First-principles data

Calculations on the point defect W_Zr in monoclinic zirconia (charge +1, spin 1/2, about C1 symmetry, nucleus: Zr with 7 O at 2.05 to 2.27 Å, 3.44 Å from the atom with the most spin) with hybrid DFT (HSE06) (remark: hardly checked against measurements for such a metal; the isotropic part is numerically unsure by about 3 MHz; the isotropic part lacks core polarization) yield a ⁹¹Zr hyperfine interaction tensor eigenvalue closest to zero of -14.9 MHz, an A(⁹¹Zr) principal value (middle in magnitude) of -15.9 MHz and a ⁹¹Zr hyperfine interaction tensor eigenvalue of greatest magnitude of -19.0 MHz.

With hybrid DFT (HSE06), we obtain for Al on Si's site next to Zr on Si's site in α-quartz SiO2 [P3221] (charge 0, spin 1/2, about C1 symmetry, nucleus: Zr with 4 O at 1.90 to 2.03 Å, part of the defect, 2.03 Å from the atom with the most spin) (remark: HSE06, which gave the structure, may spread the hole too far; the isotropic part is numerically unsure by about 3 MHz; the isotropic part lacks core polarization) a ⁹¹Zr hyperfine interaction tensor eigenvalue closest to zero of 0.27 MHz, an A(⁹¹Zr) principal value (middle in magnitude) of 17.8 MHz and a ⁹¹Zr hyperfine interaction tensor eigenvalue of greatest magnitude of 18.1 MHz.

With hybrid DFT (HSE06), we obtain for a Ti_Hf-N_O pair in ordered Hf0.5Zr0.5O2 [Pc, No. 7] (polar orthorhombic phase, Hf and Zr in alternate (001) planes, charge 0, spin 1/2, on the O site with 2 Hf and 1 Zr at a mean 2.11 Å, about C1 symmetry, nucleus: Zr with 6 O at 2.02 to 2.27 Å and 1 N at 2.29 Å, 2.29 Å from the atom with the most spin) (remark: hardly checked against measurements for such a metal; this charge is never the stable one; the isotropic part is numerically unsure by about 3 MHz; the isotropic part lacks core polarization) a ⁹¹Zr hyperfine interaction tensor eigenvalue closest to zero of 6.81 MHz, an A(⁹¹Zr) principal value (middle in magnitude) of 8.26 MHz and a ⁹¹Zr hyperfine interaction tensor eigenvalue of greatest magnitude of 8.77 MHz.